Calculated properties

crystal & symmetry & case & theory & remark & result \\
\hline
vacancy-compensated, anion-doped Pca2₁ ZrO$_2$ with N on 3.12% of anion sites and 1.56% of O sites empty & - & (111) film at +2% biaxial strain (Zr$_{32}$O$_{61}$N$_2$ cell), homogeneous polar-to-reversed-polar path via tetragonal symmetry & r²SCAN+rVV10 & the tetragonal structure is distorted & mean travel of the anions relative to the cations 0.481 Å; effective charge of an anion over its travel -1.98 e \\
reaction MoH2Cp2* → MoH2(cyclo[CCHCHCHCH])(Cp)* + H* on Si-terminated tetragonal MoSi2(112) precovered with 3.0 (Cp) per nm² & - & 1.65 nm² of surface per periodic cell & rev-vdW-DF2 & this method missed its lab check on clean surfaces' barriers; the search may have missed a lower arrangement of the layer & activation barrier from the adsorbed reactant 1.25 eV; energy of the transition state relative to the gas-phase reactant 0.35 eV \\
aqueous HF$_2$⁻ etch step that cleaves the Si-H bond of SiH$_2$(NH$_2$)-H (a cluster representing H-rich nitride or polysilazane) & - & 3 additional explicit water molecules, 1 M etchant, associative mechanism & LC-ωPBE-D3(BJ)/SMD//B3LYP-D4 & this method missed its lab check & Gibbs energy of the reactant complex relative to the separated reactants (25 °C) 29.4 kJ/mol; Gibbs energy of the first transition state relative to the separated reactants (Si-F forms, 25 °C) 39.6 kJ/mol; Gibbs energy of the first intermediate relative to the separated reactants (adduct, 25 °C) -29.8 kJ/mol; Gibbs energy of the second transition state relative to the separated reactants (Si-F forms, 25 °C) 10.6 kJ/mol; Gibbs energy of the second intermediate relative to the separated reactants (adduct, 25 °C) -7.9 kJ/mol; Gibbs energy of the third transition state relative to the separated reactants (Si-H breaks, 25 °C) 44.0 kJ/mol \\
H$_3$O⁺-assisted Si–C bond cleavage by HF in the low-k organosilicate cluster model Si(OH)$_2$F-CH$_3$ in aqueous solution & - & associative route in 1 M pre-associated etchant with 3 extra explicit solvent waters, an alternative to the lowest-lying route located & PBE0-D3(BJ)/SMD//B3LYP-D4 & this method missed its lab check & Gibbs energy barrier at 25 °C (largest rise from the reactants or any minimum reached first) 153.5 kJ/mol \\
InGaZnO$_4$:La (R3m) at a doping concentration of 7.7×10²⁰ cm⁻³ (6.25% of Ga replaced) & - & periodically doped crystal, Ga and Zn segregated by layer, neutral dopants, cell held at the pristine r2SCAN size and shape, no spin-orbit interaction & DFT-r2SCAN & not checked against measurements & dopant scattering potential for electrons (rms matrix element times cell volume, between states 0.60 Å⁻¹ apart and 1.09 eV from the band edge) 45 eV Å³ \\
gaseous VCl3(SH) & - & name: trichloro(sulfanyl)vanadium & binary-encounter-Bethe (BEB) theory on Hartree-Fock orbitals with an ωB97M-V threshold & not checked against measurements; its ionization threshold is unsure & total electron-impact ionization cross section at 10 eV 0.0149 Å²; total electron-impact ionization cross section at 12 eV 0.173 Å² \\
α-quartz germanium oxide & - & N–Al complex (N$_\text{O}$–Al$_\text{Ge}$), charge 0, spin 1, about C1 symmetry, nucleus: O with 2 Ge at 1.74 Å, 3.05 Å from the atom with the most spin & DFT-HSE06 & - & principal ¹⁷O hyperfine value (smallest in size) -2.32 MHz; principal ¹⁷O hyperfine value (middle in size) -2.38 MHz; principal ¹⁷O hyperfine value (largest in size) -5.68 MHz; core-polarization part of the isotropic ¹⁷O hyperfine coupling 0.64 MHz \\
hydrogen-terminated germanium (111) with one Ge-H bond per top-layer atom & - & etch step (*Ge)3Ge(CH3) + H2O(g) → (*Ge)2Ge(CH3)(OH) + *GeH (H2O breaking the Ge-Ge back bond), computational cell spanning 1.25 nm² in the surface plane & transition-state theory on HSE06-D3(BJ)//r²SCAN+rVV10 with a ωB97M-V cluster correction & r2SCAN+rVV10 missed its lab check on barriers & log10 of the rate of crossing the barrier in s⁻¹ (from the gas at 1 Torr, per free site, 25 °C) -34.1; log10 of the rate of crossing the barrier in s⁻¹ (from the gas at 1 Torr, per free site, 250 °C) -18.8; log10 of the rate of crossing the barrier in s⁻¹ (from the gas at 1 Torr, per free site, 600 °C) -10.5; log10 of the rate constant of crossing the barrier in s⁻¹ (from the adsorbed state, 25 °C) -28.2 \\
F-terminated Si(100)-(2×1) (one F per dimer atom) & - & Al atom (bonded to 3 C, and to F of the surface) of intact adsorbed AlMe3, coverage 0.85 × 10¹⁴ cm⁻² & r²SCAN+rVV10 & at best metastable, as a reacted form is lower & shortest bond length Al-C 1.95 Å; longest bond length Al-C 1.97 Å; bond length Al-F (to the surface) 2.07 Å; height above the adsorbate-free surface's top heavy atom 1.3 Å \\
vacant oxygen site near the boundary between (11$\bar{2}$0)-oriented ZnO and its amorphous Al$_2$O$_3$ overlayer & - & 2.3 Å into the ZnO from interface 1, total charge 0, reaction: the O vacancy + H2 → 2 H on its cations & HISS & one path at one site in one model; more than one step, with one saddle converged; not checked against measurements & forward barrier 0.28 eV; reverse barrier 1.67 eV \\
m-zirconium oxide & - & Ca substitutional on Zr, charge -1, spin 1/2, about C1 symmetry, nucleus: Zr with 7 O at 2.03 to 2.31 Å, 4.55 Å from the atom with the most spin & PBEsol on HSE06 geometries & this charge is never the stable one & quadrupole coupling eQVzz/h of ⁹¹Zr -24.3 MHz; net spin on the atom (in its Voronoi cell) -0.001 electrons \\
amorphous gallium zinc oxide with an atomic Ga:Zn ratio of 1:2 & - & O atom (neighbours Zn at 1.95 Å (which has 3 O), Zn at 1.96 Å (4 O), Zn at 1.98 Å (5 O), Zn at 1.99 Å (4 O); 2.65 Å from the defect) at an O vacancy (charge 0; the missing O was bonded to 1 Ga and 3 Zn; nearest metals Zn at 1.4 Å, Ga at 1.7 Å, Zn at 1.9 Å, Zn at 2.4 Å and Zn at 3.4 Å) & LAK ΔSCF on r²SCAN geometries & not checked against measurements; a learned potential made the glass & core-level O 1s binding-energy shift (relative to its element's mean in the defect-free film) -0.60 eV \\
Ge4Se3S & P-1 & interstitial Ru, an ordered alloy, with the pure elements as reservoirs & r²SCAN+rVV10 with HSE06 band edges & a lower state may be missing; not checked against measurements & formation energy with Fermi level in mid gap 1.13 eV; most stable charge with Fermi level in mid gap 0.00 e \\
Ga on Ti's site in amorphous Ti35Al15N50 & - & mean over sites & PBEsol on r²SCAN geometries & not checked against measurements; a learned potential made the glass & substitution energy (against bulk Ga and bulk Ti) 2.90 eV \\
(101) face of alpha-cristobalite SiO$_2$ carrying 4.9 hydroxyls per square nanometre as single silanols & - & C atom (in C10H28GeO2SbSi2; bonded to 2 H, O and C; one of 2 alike) of the adsorbed product of the step O-Ge(OEt)3* + Sb(SiMe3)3 → O-Ge(OEt)2(Sb(SiMe3)2)* + SiMe3(OEt) (earlier: Ge(OEt)4 binds at O-H and loses OEt as EtOH), coverage 0.61 × 10¹⁴ cm⁻² & r²SCAN on r²SCAN+rVV10 geometries & the product may have lower forms; less sure, as electrons probably drifted into a level that the hole pulls down & Bader charge of C (with the core hole, counting its charge) -0.58 e; adsorbate's gain of Bader electrons with the core hole (which overstates the charge transfer) 0.09 \\
amorphous indium gallium oxide with an atomic In:Ga ratio of 1:1 & - & O atom (bonded to 3 In; 3.30 Å from the defect) at an O vacancy (charge +2; the missing O was bonded to 2 In and 1 Ga; nearest metals In at 2.3 Å, In at 2.4 Å, Ga at 3.3 Å, In at 3.4 Å and In at 3.6 Å) & DFT-r2SCAN & such values missed their lab check; a learned potential made the glass & quadrupole coupling C_Q of ¹⁷O 5.70 MHz; field-gradient asymmetry η 0.58 \\
SiO$_2$/Si(111) & - & Si atom (bonded to 4 Si at 2.33 to 2.36 Å; 2.6 Å from the defect's centre; 7.9 Å into the Si from the other interface) at interstitial H (charge -1; 8.5 Å into the Si from the interface) in a stack & PBEsol ΔSCF on HSE06 geometries & atoms' shifts narrowly missed their lab check; one small model of the interface; the frozen core made Si's shifts 12% too large in test molecules & core-level Si 2p binding-energy shift (relative to the same atom without the defect) -0.48 eV; initial-state part of the Si 2p shift (relative to the same atom without the defect) -0.45 eV; final-state (screening) part of the Si 2p shift (relative to the same atom without the defect) -0.03 eV \\
wurtzite ZnO & P63mc & Ir on Zn's site, net spin 2 μB at charge +1 and 3 μB at charge 0 & DFT-r2SCAN & one charge would lose its carrier to a band; one vibration describes it poorly; such barriers missed their lab check, and real ones can be far lower & classical capture barrier from the configuration-coordinate curves (electron capture at charge +1) 0.81 eV; classical capture barrier from the configuration-coordinate curves (hole capture at charge 0) 0.15 eV \\
free-standing Hf$_{0.5}$Zr$_{0.5}$O$_2$ slab (parent phase: tetragonal P42/nmc, orientation: (100), cation layers: 8) & - & 3.6 x 3.6 x 5.2 Å reference cell for hkl, interleaved Hf and Zr planes, top and bottom surfaces each with 1 NH$_3$ adsorbed per 37 Å² cell & one-shot HSE06 on r²SCAN+rVV10 orbitals and geometries & not checked against measurements; it may have no barrier to the lower form; sensitive to the arrangement of H; only metastable; the k-mesh can miss a band edge & ionisation energy (mean of both faces) 6.38 eV; electron affinity (mean of both faces) 1.21 eV; calculated band gap (counting any surface states) 5.16 eV \\
InGaZnO$_4$:Zr (R3m) at a doping concentration of 4.9×10²⁰ cm⁻³ (4% of In replaced) & - & periodically doped crystal, Ga and Zn segregated by layer, neutral dopants, cell held at the pristine r2SCAN size and shape, no spin-orbit interaction & LAK on r²SCAN geometries & not checked against measurements & band velocity relative to the undoped band's (corrected for the array's band folding, at the Fermi surface) 0.99; spectral weight kept by the unfolded band (at the Fermi surface) 99 %; share of the band on Zr (at the Fermi surface) 0.2 %; share of the band on the replaced atom before doping (at the Fermi surface) 1.1 % \\
one cesium atom on free-standing monolayer 1H-WS$_2$ with a vacancy of one tungsten and all its six sulfur neighbours & - & adsorption configuration, supercell of 74 atoms excluding the adatom & HSE06+rVV10 on r²SCAN+rVV10 geometries & - & highest filled level relative to the vacuum (on the atom's side) -5.33 eV; lowest empty level relative to the vacuum (on the atom's side) -4.54 eV \\
wurtzite GaN & P63mc & Mn on Ga's site next to interstitial H, in its lowest form at each charge & DFT-r2SCAN & the pair may not be bound; not checked against measurements & transition level above valence band (+2/+1) 0.18 eV; pressure coefficient of the transition level's height above the valence band (+2/+1) -2 meV/GPa; pressure coefficient of the transition level's depth below the conduction band (+2/+1) 37 meV/GPa \\
amorphous Ga-Zn oxide (Ga:Zn = 2:1) & - & Ga atom (bonded to 5 O; to 4 O without the defect; 3.58 Å from the defect) at an O vacancy (charge +2; the missing O was bonded to 2 Ga and 1 Zn; nearest metals Ga at 1.9 Å, Ga at 2.2 Å, Zn at 2.5 Å, Ga at 3.4 Å and Ga at 3.5 Å) & DFT-r2SCAN & not checked against measurements; a learned potential made the glass; without the cell's charged background, about 0.2 eV higher per unit of positive charge; with the core hole its sign may differ & initial-state Ga 1s binding-energy shift (relative to its element's mean in the defect-free film) 0.13 eV; initial-state Ga 1s binding-energy shift (relative to the same atom without the defect) 0.40 eV \\
rutile tin(IV) oxide & P4$_2$/mnm, tetragonal & N–N complex (N$_\text{O}$–N$_\text{O}$), charge -1, spin 1/2, about Cs symmetry, nucleus: Sn with 5 O at 2.05 to 2.08 Å and 1 N at 2.11 Å, 2.11 Å from the atom with the most spin, mean of 2 alike & DD-PBE0 on HSE06 geometries & the isotropic part lacks core polarization & isotropic ¹¹⁹Sn hyperfine coupling a 338 MHz; axial ¹¹⁹Sn hyperfine coupling b (A∥ = a + 2b) 9.73 MHz \\